Calculated properties

HSE06 on r2SCAN geometries predicts that O_i at the 90° Ga-core Shockley partial in GaAs (F-43m, No. 216) (Burgers vector 1/6⟨112⟩, line along ⟨110⟩, glide plane (111), core structure: glide set, with the double-period reconstruction, one defect per 16.0 Å of line) (remark: the same calculation in r2SCAN missed its lab check in Si; includes the potential of a charged line, which depends on the cell) has a segregation energy from the bulk (charge state 0) to the dislocation core (charge state +2), Fermi level at mid-gap, sign chosen so that positive means attraction of 1.55 eV.

BEEF-vdW on rescaled rev-vdW-DF2 geometries predicts that a single Ge-for-Ti substitution in the uppermost atomic plane of Ti(0001) (remark: the same calculation in rev-vdW-DF2 missed its lab check on pure metals; magnetic, but relaxed without spin) has a substitutional energy of Ge at the Ti site (μ_Ge and μ_Ti from the pure solids) of -2.17 eV and a segregation energy ΔE_seg referenced to a like site 4.5 Å beneath the surface (negative values favour this site) of -0.73 eV.

HSE06-D3(BJ) predicts that the band of the bend of OH bonded to two Zr (mixed with the antisymmetric Zr-O stretch of OH bonded to two Zr; the 3rd highest in wavenumber of 4 such; 4 modes per cell) on hydroxylated (001) surface of monoclinic ZrO2 with 7.5 bridging OH groups per nm² (1.1 nm² per periodic cell) (remark: such values missed their lab check in r2SCAN+rVV10; less sure, as it couples to atoms that were held) has a harmonic vibrational frequency (intensity-weighted average) of 588 cm⁻¹.

r2SCAN+rVV10 gives the ligand transfer Cl* + Zn(CH3)2 → CH3* + ZnCl(CH3), which hands CH3 to a top Hf atom (originally bonded to 4 O and 3 Cl) on chlorinated monoclinic HfO2(-111), with 9.2 Cl per nm² (1.31 nm² cell) (remark: this method missed its lab check on barriers; includes the strain of a crowded layer) an energy barrier from the adsorbed state of 0.92 eV and a transition state energy with respect to the separated reactants of 0.53 eV.

r2SCAN with HSE06 band edges gives Ce substituting for Al (CeAl) in GaAl7N8 (Cm, No. 8) (chemically ordered alloy, 4b position with a first shell of 4 N at a mean radius of 1.89 Å, growth most favourable to this defect, μ − μ_element = -2.2 eV for Ce and -2.05 eV for Al) (remark: not converged with the cell's size; not checked against measurements) a defect formation energy ΔH_D,q (q = +1, E_F = E_V) of 0.25 eV, a defect formation energy ΔH_D,q (q = 0, E_F = E_V) of 3.21 eV, a defect formation energy ΔH_D,q (q = -1, E_F = E_V) of 8.42 eV and a formation energy (E_F = E_g/2) of 2.87 eV.

DFT-r2SCAN gives wurtzite-structure AlN containing 8.33 at.% calcium and 8.33 at.% zirconium relative to total cations ((0001) film, +3% biaxial strain, Al40Ca4Zr4N48 SQS cell, homogeneous polarization switching via the h-BN-like structure) (remark: the same calculation in r2SCAN+rVV10 missed its lab check; real films switch at far lower fields) an intrinsic coercive field from the maximum slope of the switching path, forward of 19.8 MV/cm and an ideal coercive field from the steepest point of the switching energy profile, backward of 19.4 MV/cm.

r2SCAN+rVV10 predicts that the reaction RuO4 → RuO3* + O* (dissociative adsorption) on pristine TiN(100) surface (in-plane supercell area 1.16 nm²) (remark: this method missed its lab check on barriers; a higher saddle may lie on the way; other bonds change too; the saddle covers only a later part of the step; the saddle covers only part of the step) has a reverse barrier of 0.82 eV.

DFT-HSE06 predicts that the Mg–Mg complex (MgAl–MgAl) in wurtzite AlN (charge +1, spin 3/2, about C1 symmetry, nucleus: Mg with 4 N at 1.97 to 2.12 Å, part of the defect, 2.09 Å from the atom with the most spin) (remark: the isotropic part lacks core polarization) has an isotropic part of the ²⁵Mg hyperfine tensor of 6.38 MHz and an axial component b of the ²⁵Mg hyperfine tensor (A_∥ = A_iso + 2b) of 0.79 MHz.

rev-vdW-DF2 on r2SCAN+rVV10 geometries gives one Zn atom on free-standing monolayer 1H-MoTe2 with O in place of one Te of the upper face (remark: the same calculation in r2SCAN+rVV10 missed its lab check) an E_bind at the most favourable binding site, free-atom reference, positive when bound of 0.38 eV, an E_TS (through-sheet penetration, free atom = 0) of 2.36 eV, an energy of the lowest-energy site referenced to the adatom on the pristine sheet of -0.24 eV and a saddle-point energy for permeation through the sheet, relative to an adatom on the pristine sheet of 2.50 eV.

DFT-HSE06 predicts that a substitutional In impurity (InC) in cubic diamond (C) (N↑ − N↓ equivalent to 1 μB at q = 0 and 0 μB at q = -1) (remark: such energies were too low in their lab check) has a vertical optical emission energy, conduction band to defect, charge 0 before capture of 3.49 eV, a vertical photoionisation energy for electron release from charge state -1 of 3.84 eV, a vertical optical emission energy, defect to valence band, charge -1 before capture of 1.45 eV and an E_opt (vertical), hole photoionization to the valence band from charge 0 of 1.81 eV.

r2SCAN-D4/SMD//B3LYP-D4 gives the reaction of the H2PO4⁻ anion with Ti(OH)3–OTi(OH)3 (model compound for TiO2) that cleaves the Ti–O linkage in water (3 additional explicit waters, etchant concentration 1 mol L⁻¹, via initial coordination of the entering ligand to the metal, not the lowest route located) (remark: this method missed its lab check; the metal has fewer neighbors than in many solids, so may react far more easily than its film; the metal may hold too few waters; ωB97M-V's barriers on metals are below measured ones; forms with a further bridge, which can be much lower, were left out) a ΔG‡(25 °C, largest rise from reactants or any earlier minimum) of 59.3 kJ/mol.

LAK + Landauer transport gives NiAl (CsCl structure) Σ3 (111)[1-10] STGB containing Mg substituted for Ni (boundary loaded with 7.04 solute atoms per nm²) (remark: the same calculation in r2SCAN missed its lab check on pure metals' clean boundaries; the solute changed the boundary's structure; may not be converged) a RA_doped − RA_clean of 1.18 fΩ m², an area-normalized resistance of 1.90 fΩ m², an average probability of electron reflection of 67.1 % and a ballistic Landauer conductance per unit area of 0.3542 ×10¹⁵ S/m².

r2SCAN with half a core hole predicts that an O atom (neighbours Ga at 1.81 Å (which has 4 O), Ga at 1.87 Å (6 O), Ga at 1.93 Å (5 O)) in amorphous ternary oxide containing indium and gallium in a mole ratio of 1 to 2 (pristine structure from quench run 2, 1 eV line broadening, absolute energy scale set by the measured peak of ZnO) (remark: not checked against measurements; a learned potential made the glass) has a peak absorption cross section at the oxygen K edge (1st peak out of 4) of 1.16 Mb, a peak absorption cross section at the oxygen K edge (2nd peak out of 4) of 0.99 Mb, a σ_abs at the 3rd of 4 O K-edge peaks of 0.89 Mb and an oxygen K-edge X-ray absorption cross section at peak 4 of 4 of 0.75 Mb.

r2SCAN ΔSCF predicts that an O atom (neighbours Ga at 1.86 Å (which has 4 O), In at 2.24 Å (5 O), In at 2.26 Å (7 O), In at 2.32 Å (5 O)) in amorphous multicomponent oxide with In, Ga and Zn cations in a mole ratio of 3:2:1 (defect-free quenched configuration #6) (remark: not checked against measurements; a learned potential made the glass) has an O 1s core-level shift (CLS) from the mean O binding energy in the pristine film of -0.02 eV.

binary-encounter-Bethe (BEB) theory on G0W0 levels//ωB97X-D3(BJ) predicts that gaseous CHBrI2 (name: bromodiiodomethane) (remark: not checked against measurements) has a total electron-impact ionization cross section at 10 eV of 0.120 Å², a total electron-impact ionization cross section at 12 eV of 1.87 Å², a total electron-impact ionization cross section at 15 eV of 4.97 Å², a total electron-impact ionization cross section at 20 eV of 9.36 Å², a total electron-impact ionization cross section at 30 eV of 14.5 Å² and a total electron-impact ionization cross section at 50 eV of 17.5 Å².

DFT-r2SCAN gives solute Be atoms in IrO2 (P42/mnm, No. 136) (rich limits from the elemental reference phases or the onset of spontaneous vacancy formation, neglecting secondary compound phases) (remark: not checked against measurements) an equilibrium interstitial diffusion activation energy Q in the Ir-rich limit, measured from its lowest-energy site of 1.12 eV and an equilibrium interstitial diffusion activation energy Q in the O-rich limit, measured from its lowest-energy site of 3.97 eV.

ωB97M-V/SMD//B3LYP-D4 with 12 explicit outer waters and a learned potential's vibrations gives the aqueous conversion of [Pb(HSO4)(H2O)6]⁺ (pentagonal bipyramidal, singlet, ligand bound by 1 sulfuryl O, protonated at sulfuryl O) to [Pb(HSO4)(H2O)4]⁺ (square pyramidal, singlet, ligand bound by 1 sulfuryl O, protonated at sulfuryl O) (balanced by liquid water; ligand, in any protonation state: sulfate) (remark: not checked against measurements; unsure by about 10 kJ/mol) a standard-state Gibbs free energy change (25 °C) of 5.0 kJ/mol.

DD-PBE0 on HSE06 geometries gives Zn substituting for Ge (ZnGe) in argutite (GeO2) (defect charge +1, spin quantum number 3/2, local symmetry approx. C2h) a N↑ − N↓ summed over all Ge atoms of -0.06 electrons, a N↑ − N↓ summed over all O atoms of 2.89 electrons and a N↑ − N↓ summed over all Zn atoms of 0.17 electrons.

RPBE//r2SCAN+rVV10 gives the reaction N(surface) + 3/2 F2(g) → 3 F(surface) + 1/2 N2(g) on initially bare ZrN(100), after replacing 2.4 N per nm² by 3 F each (0.84 nm² cell) (remark: not checked against measurements) an average ΔE of reaction over the coverage range from zero to the present coverage of -11.03 eV.

r2SCAN with a full core hole gives an O atom (neighbours Zn at 1.94 Å (which has 4 O), In at 2.04 Å (5 O), In at 2.05 Å (5 O); 3.08 Å from the defect) at an O vacancy (charge 0; the missing O was bonded to 2 In and 1 Zn; nearest metals Zn at 1.7 Å, In at 1.9 Å, In at 2.1 Å, In at 3.3 Å and Zn at 3.5 Å) in amorphous In-Ga-Zn oxide (In:Ga:Zn = 2:1:3) (1 eV broadening, energy scale calibrated to ZnO's measured peak) (remark: not checked against measurements; a learned potential made the glass; it may ionize in a larger cell) a peak absorption cross section at the oxygen K edge (1st peak out of 2) of 0.66 Mb and a peak absorption cross section at the oxygen K edge (2nd peak out of 2) of 0.92 Mb.

G0W0@ωB97X-D3(BJ)//ωB97X-D3(BJ) predicts that gaseous Hf(OMe)2 (name: dimethoxohafnium) (remark: not checked against measurements) has an E_B of occupied level 1 (numbered from the HOMO, degenerate levels grouped) of 6.6 eV, an E_B of occupied level 2 (numbered from the HOMO, degenerate levels grouped) of 10.8 eV, an E_B of occupied level 3 (numbered from the HOMO, degenerate levels grouped) of 11.3 eV, an E_B of occupied level 4 (numbered from the HOMO, degenerate levels grouped) of 14.7 eV, an E_B of occupied level 5 (numbered from the HOMO, degenerate levels grouped) of 15.6 eV and an E_B of occupied level 6 (numbered from the HOMO, degenerate levels grouped) of 16.2 eV.

r2SCAN+rVV10 + harmonic transition-state theory on rescaled rev-vdW-DF2 geometries and vibrations predicts that inward migration of carbon at the Al/Ru-terminated (110) surface of RuAl (1.3 C atoms per nm², from the lowest-energy adsorption site to the lowest-energy subsurface site at depth ≤ 2.15 Å) (remark: not checked against measurements; the slab may have a lower magnetic state) has a base-10 logarithm of the rate constant in s⁻¹ at 200 °C of -2.0, a base-10 logarithm of the rate constant in s⁻¹ at 300 °C of 0.5 and a base-10 logarithm of the rate constant in s⁻¹ at 400 °C of 2.3.

r2SCAN+rVV10 gives a shorted capacitor of wurtzite AlN (0001) between Ru(0001) electrodes (8 cation planes thick, hcp Ru strained to fit the film, abrupt single-domain model, with 1 N added for each outermost cation at its top interface, polarized toward the top interface, at the interface that the polarization points away from) (remark: not checked against measurements) a number of contacts from film N to electrode Ru, normalized by interface area of 12.0 per nm², a min. contact length (film N to electrode Ru) of 2.19 Å, an average N(film)–Ru(electrode) contact distance of 2.20 Å, a number of contacts from film Al to electrode Ru, normalized by interface area of 16.0 per nm², a min. contact length (film Al to electrode Ru) of 2.82 Å and an average Al(film)–Ru(electrode) contact distance of 2.92 Å.

DFT-PBEsol predicts that the band of the C-H stretch of CH bonded to two C and two Mo (4 modes per cell) at the reacting site before the step C5H5* → C5H4* + H* (earlier: Cp is adsorbed alone) on Mo(110) with no preadsorbed species (1.1 nm² per periodic cell) (remark: not checked against measurements) has a per-cell infrared absorption intensity for light polarized normal to the surface of 0.7 km/mol.

ωB97M-V/SMD//B3LYP-D4 gives aqueous Si-O scission with the H3PO4/H3O⁺ pair as the etchant (Si(OSiH3)2(OH)-OSiH3 cluster for SiO2) (3 additional explicit water molecules, 1 M preassociated etchant, associative pathway) (remark: this method missed its lab check) a Gibbs energy change ΔG for forming the prereaction complex from the separated reactants at 25 °C of 33.0 kJ/mol, a ΔG‡(TS1) vs. separated reactants (Si–O formation, 25 °C) of 60.4 kJ/mol, a ΔG for forming the first intermediate, an adduct, from the separate reactants at 25 °C of 54.5 kJ/mol, a Gibbs energy ΔG of transition state 2 (transfer of hydrogen) relative to the infinitely separated reactants at 25 °C of 78.7 kJ/mol, a relative Gibbs energy of the adduct INT2 (25 °C, separated reactants as zero) of 72.8 kJ/mol and a ΔG(INT3, adduct) vs. separated reactants at 25 °C of 69.6 kJ/mol.

DFT-r2SCAN gives interstitial Ir (Ir_i) in W2C (P-31m, No. 162) an Ir Bader charge of -0.56 e, a magnetic moment on the Ir atom of 0 μB, an Ω_rel of 15.3 Å^3, a shortest iridium-carbon distance of 2.13 Å and a shortest iridium-tungsten distance of 2.51 Å.

optB88-vdW//rev-vdW-DF2 predicts that the reaction SiH4* + Cl* → SiH3* + HCl* on Ni/Si-terminated NiSi(111) precovered with 6.9 Cl per nm² (1.16 nm² cell) (remark: the same calculation in rev-vdW-DF2 missed its lab check on clean surfaces' barriers; the surface itself rearranges; DFT didn't follow the whole path; it binds differently on the clean surface) has a ΔΔE_TS (covered − clean, each vs. gas phase) of 1.09 eV.

r2SCAN+rVV10 predicts that the band of the umbrella of CH3 bonded to C (mixed with the scissor of CH2 bonded to C and two Ru; 2 modes per cell) at the reacting site after the step ZnEt2 → ZnEt* + Et* on p(2×2)-O on Ru(0001) at a quarter monolayer in hcp hollows (1.0 nm² per periodic cell) (remark: such values missed their lab check in r2SCAN+rVV10; the product may have lower forms) has a harmonic vibrational frequency (intensity-weighted average) of 1395 cm⁻¹.

DFT-r2SCAN gives AlN:Ga,Lu (16.7 and 16.7 cat%, respectively), layered hexagonal structure with the layers fixed flat (cell and ions relaxed to zero stress, single Al32Ga8Lu8N48 SQS cell) (remark: not checked against measurements) a relative energy with respect to the wurtzite phase of 247.2 meV per formula unit.

RPBE//r2SCAN+rVV10 predicts that the reaction Sn* + TMEDA(g) → Sn(TMEDA)* (TMEDA = tetramethylethylenediamine) at a top Sn atom (originally bonded to 5 O and 1 F) on fluorinated (110) surface of rutile SnO2 bearing 9.3 F atoms per nm² (1.29 nm² slab cell) (remark: not checked against measurements; a state may be metastable; its electronic state is in doubt; sensitive to the slab's thickness) has a reaction energy for uptake of the ligand of 1.60 eV.

PW6B95-D3(BJ)//ωB97X-D3(BJ) predicts that the abstraction by O in the gas phase, Al(CH3CH(CH3)O)(CH3)2 + O → Al(CH3C(CH3)O)(CH3)2 + OH (remark: the same calculation in ωB97M-V missed its lab check on activation energies; the saddle lies below the separated products) has a H(TS) − H(separated reactants) at 298 K on the triplet (S = 1) surface of -143.2 kJ/mol.

DFT (LDA) gives a perovskite BaTiO3/BaSnO3 (001) superlattice (1 and 1 cation planes in turn, stress-free, space group Amm2, pseudocubic axes a ≤ b) (remark: the same calculation in PBEsol on the r2SCAN+rVV10 structure missed its lab check) an ε_∞ along a of 5.11, an ε^∞_bb of 5.11 and an ε^∞_cc of 5.20.